r2SCAN+rVV10 gives the HfC(100) [Fm-3m]/Cu3Al(001) [Pmmn] interface a work of interfacial separation of 2.43 J/m2, a shortest distance across the interface of 1.98 angstrom and a contact potential difference of -0.35 eV.
r2SCAN+rVV10 with HSE06 band edges gives P4/nmm SrHBr(001) on I-42d ZnSnAs2(100) a valence band offset ΔEv (positive if lower in ZnSnAs2) of -2.45 eV and a conduction band offset ΔEc (positive if lower in ZnSnAs2) of 1.68 eV.